First-principles data

## Si(100)-(2×1) with two H atoms per dimer, one at each end, surface Si atom (bonded to H and 2 Si, and to F of the adsorbate; 0.1 Å above the adsorbate-free surface's top heavy atom; one of 2 alike) beside reacted XeF2 (split into Xe (with no bond to the surface) and 2 × F (on Si)), coverage 0.85 per nm²
r²SCAN+rVV10 results
remark: other products may be lower
d_Si-H: 1.48 Å
r(Si-Si): 2.35 Å
d(Si–F_ads): 1.62 Å

## α-cristobalite SiO2(101) surface with 4.9 single silanol groups per nm², Si atom (in C2H8NOSi; bonded to H, O and N, and to O of the surface) of the adsorbed product of the step O-SiH(NMe2)2* + H2O → O-SiH(NMe2)(OH)* + HNMe2 (earlier: SiH(NMe2)3 binds at O-H and loses NMe2 as HNMe2), coverage 0.61 per nm²
r²SCAN+rVV10 results
remark: the product may have lower forms
d_Si-H: 1.48 Å
d_Si-O: 1.65 Å
d_Si-N: 1.70 Å
bond length between adsorbate Si and surface O: 1.62 Å
vertical position with respect to the top non-H surface atom prior to adsorption: 1.4 Å

## CoSi2(111) without adsorbates, its outer trilayer consisting of one Co plane between two Si planes, surface Si atom (bonded to H, 3 Co and 3 Si, and to Si of the adsorbate; 0.1 Å below the adsorbate-free surface's top heavy atom) beside reacted SiH3Cl (split into SiH3 (on Co and Si) and Cl (on Co and Si)), coverage 0.91 per nm²
r²SCAN+rVV10 results
remark: other products may be lower
d_Si-H: 1.67 Å
minimum Si–Co bond length: 2.24 Å
largest bonded Si–Co distance: 2.28 Å
smallest bonded Si–Si distance: 2.55 Å
d_max(Si–Si): 2.60 Å
silicon–silicon bond length to the adsorbed species: 2.45 Å

## O(2×2)/Ru(0001) surface with hcp-site O at 1/4 ML coverage, Si atom (bonded to H and 3 C) of intact adsorbed SiHMe3, coverage 0.99 per nm²
r²SCAN+rVV10 results
remark: at best metastable, as a reacted form is lower
d_Si-H: 1.55 Å
minimum Si–C bond length: 1.85 Å
largest bonded Si–C distance: 1.86 Å
vertical position with respect to the top non-H surface atom prior to adsorption: 2.0 Å

## clean (110)-oriented RuAl surface, Si atom (in H4NSi3; bonded to H and N, and to 2 Ru and Al of the surface) of reacted trisilylamine (split into H4NSi3 (on Al and Ru) and 5 × H (on Ru)), coverage 1.00 per nm²
r²SCAN+rVV10 results
remark: other products may be lower
d_Si-H: 1.49 Å
d_Si-N: 1.77 Å
closest Si–Ru contact distance to the surface: 2.35 Å
d_max(Si–Ru) to the surface: 2.43 Å
bond length between adsorbate Si and surface Al: 2.68 Å
vertical position with respect to the top non-H surface atom prior to adsorption: 1.9 Å

## bare NiSi(010), in the setting Pnma, whose b is the shortest axis, Si atom (bonded to H and 3 Cl, and to Si of the surface) of intact adsorbed SiHCl3, coverage 0.89 per nm²
r²SCAN+rVV10 results
remark: the thin slab distorts; the surface is metastable, as it has a lower form; at best metastable, as a reacted form is lower
d_Si-H: 1.66 Å
minimum Si–Cl bond length: 2.06 Å
largest bonded Si–Cl distance: 2.34 Å
Si–Si bond length to the surface: 2.38 Å
vertical position with respect to the top non-H surface atom prior to adsorption: 2.0 Å

## pristine α-Al2O3(0001), Si atom (in C6H16NSi; bonded to 2 H and N, and to O of the surface) of reacted SiH3(NiPr2) (split into C6H16NSi (on Al and O) and H (on Al)), coverage 0.73 per nm²
r²SCAN+rVV10 results
remark: other products may be lower
d_Si-H: 1.46 Å
d_Si-N: 1.84 Å
bond length between adsorbate Si and surface O: 1.68 Å
vertical position with respect to the top non-H surface atom prior to adsorption: 1.8 Å

## clean (110)-oriented NiAl surface, Si atom (in Cl2HSi; bonded to H and 2 Cl, and to Ni of the surface) of reacted SiHCl3 (split into Cl2HSi (on Ni) and Cl (on Al and Ni)), coverage 1.08 per nm²
r²SCAN+rVV10 results
remark: other products may be lower
d_Si-H: 1.48 Å
minimum Si–Cl bond length: 2.13 Å
largest bonded Si–Cl distance: 2.17 Å
bond length between adsorbate Si and surface Ni: 2.18 Å
vertical position with respect to the top non-H surface atom prior to adsorption: 2.1 Å

## Mo(110) with one threefold-site O atom per two top-layer Mo atoms (2×1 periodicity), Si atom (in SiH3; bonded to 3 H, and to O of the surface) of reacted SiH4 (split into SiH3 (on O) and H (on Mo)), coverage 0.89 per nm²
r²SCAN+rVV10 results
remark: other products may be lower
d_Si-H: 1.48 Å
bond length between adsorbate Si and surface O: 1.68 Å
vertical position with respect to the top non-H surface atom prior to adsorption: 1.9 Å